Simulation summary

According to r2SCAN, a Co_Ni center in Nb4NiInC2 [P-6m2] (1 of 4 replaced) has a substitution energy of 0.48 eV.
At the PET-MAD-S 1.6 (machine-learned potential) level, the RbSrCl2Br (101) surface [P4/mbm] (d_slab = 9.4 Å) shows a surface energy of 0.29 J/m².
According to HSE06, Ta3Nb4C2N5 [P3m1] has a density of states within about 0.4 eV of the Fermi level of 0.292 states/eV per atom.
According to HSE06, a neutral Mg vacancy in Mg6Bi2N [Fm-3m] (36-atom cell, from the pure elements) (remark: doubtful: it includes the strain energy of another functional's geometry) has a formation energy of -0.56 eV.
At the WC level, SrCaSb2O2Se3 [Cm] shows a volume of 22.3 Å³ per atom.
According to r2SCAN+D3(BJ), Y2CI2 [R-3m] has a volume of 27.0 Å³ per atom.
At the PET-OMat-S (machine-learned potential) level, Ti4Nb3WCu4 [I4mm] shows a shear modulus (Hill average) of 44.19 GPa, a Young's modulus (Hill average) of 120.3 GPa, a highest zone-centre vibration of the computed cell of 257.4 cm⁻¹, an energy of mixing from TiWCu and TiNbCu in the P4/nmm structure of 2.083 meV/atom, a Poisson's ratio (Hill average) of 0.361 and a longitudinal speed of sound in a polycrystal of 5.006 km/s.
According to LDA, an ultrathin sheet of Ta2Te2Se [C2/m] (1-layer slab) has a work function of 5.10 eV.
At the r2SCAN+SOC level, La substituting for Ba in Ba6Pt2Au [P-31m] (1 in 18) shows a density of states within about 0.4 eV of the Fermi level of 0.700 states/eV per atom.
At the PBEsol level, the RuCoCu2Al5 (010) surface [Imm2] (d_slab = 6.2 Å) shows a mean distance to the nearest neighbour of 2.429 Å, a distance between the film's outermost nuclei of 4.387 Å and a shortest distance between two atoms of 2.405 Å.
According to HSE06, InAl2N3 [Imm2] has a calculated smallest direct gap of 3.046 eV.
According to rev-vdW-DF2, RuCo2Ag [P3m1] (remark: doubtful: it includes the strain energy of another functional's geometry) has a formation energy of 0.31 eV per atom.
According to r2SCAN, Pt substituting for Cu in CuPS3 [P42/mnm] (25% Pt) has a lattice constant a of 5.330 Å, a lattice constant c of 14.98 Å, a mean distance from the doped site to its 4 nearest neighbours of 2.356 Å and a change in volume per atom of 0.964 %.
At the r2SCAN+rVV10 level, the (001) surface of Ba2NiO4 [I4/mmm] (6.4 Å film) shows a work function of 3.14 eV.
According to HSE06, InAl5P2As4 [P1] has a calculated band gap of 1.95 eV.
According to r2SCAN, AuCu2Sn3 [R-3] has a volume of 20.0 Å³ per atom.
According to r2SCAN, a Xe_i^{0} center in SrLaCu2As2 [P-3m1] (24-atom supercell, referenced to the pure elements) has a formation energy of 7.08 eV.
At the r2SCAN level, a P_S center (site 2 of 4) in ZrSn3S6Te2 [Cm] (1 of 12 replaced) shows a lattice constant a of 13.06 Å, a lattice constant b of 8.008 Å, a lattice constant c of 7.337 Å, a mean distance from the doped site to its 3 nearest neighbours of 2.578 Å and a change in volume per atom of 0.003 %.
At the PET-OMat-S (machine-learned potential) level, Li substituting for Ti in tetragonal SrTiO3 [I4/mcm] (1 in 8) shows a substitution energy of 9.14 eV.
At the PBEsol level, InNiBi [F-43m] shows a density of states within about 0.2 eV of the Fermi level of 0.419 states/eV per atom, a mean Fermi velocity of 7.681 10⁵ m/s, a shear modulus (Hill average) of 28.98 GPa, a Young's modulus (Hill average) of 78.02 GPa, an elastic constant C11 of 142.4 GPa and an elastic constant C12 of 55.68 GPa.
At the PBEsol level, a Ca_Au^{0} center in CaAu2In [Fm-3m] (periodic cell with 32 atoms) shows a density of states within about 0.4 eV of the Fermi level of 0.402 states/eV per atom.
At the LDA level, the GaAlAsSb (010) surface [Cm] (d_slab = 5.3 Å) shows a work function of 4.60 eV.
At the LDA level, B3AlNAsP2 [Pm] (remark: doubtful: it includes the strain energy of another functional's geometry) shows an energy of mixing from B3AlNP3 and B3AlNAs3 in the Amm2 structure of 21.11 meV/atom.
At the PET-OMat-S (machine-learned potential) level, a Mo_Ti^{0} center (site 3 of 3) in Ti5MoZn4 [P4/mmm] (40-atom supercell, referenced to the pure elements) shows a formation energy of 0.35 eV.
According to r2SCAN, Fe3CoPdNi [Pm] has a density of states within about 0.4 eV of the Fermi level of 0.758 states/eV per atom, a spin polarisation near the Fermi level of -66.64 % and a largest spin moment on one atom of 3.021 μB.
At the HSE06 level, a V_N^{0} center (site 2 of 5) in Al3B2N5 [R3m] (40-atom supercell, referenced to the pure elements) (remark: doubtful: it includes the strain energy of another functional's geometry) shows a formation energy of 4.59 eV.
At the HSE06 level, a P_N center (next to 1 Al, 4 Sc and 1 Y) in YSc2AlN4 [Cmmm] (1 of 16 replaced) (remark: doubtful: it includes the strain energy of another functional's geometry) shows a substitution energy of 3.28 eV.
At the TM level, the TiRuRhZn (110) surface [P4mm] (d_slab = 8.6 Å) shows a work function of 4.68 eV.
According to optB88-vdW, a neutral Zn vacancy (12-fold site) in LaPt4Zn6 [P-6m2] (33-atom cell) has a density of states within about 0.4 eV of the Fermi level of 0.366 states/eV per atom.
At the HSEsol level, a H_i^{0} center in HfCuGaAl [Pmmm] (periodic cell with 32 atoms) shows a density of states within about 0.4 eV of the Fermi level of 0.242 states/eV per atom.
According to HISS+SOC, the BaMgAuGa2 (100) surface [Imm2] (d_slab = 4.5 Å) has a work function of 2.54 eV.
At the PBEsol level, tetragonal rutile vanadium dioxide shows a density of states within about 0.4 eV of the Fermi level of 0.541 states/eV per atom, a spin polarisation near the Fermi level of 69.68 % and a largest spin moment on one atom of 0.862 μB.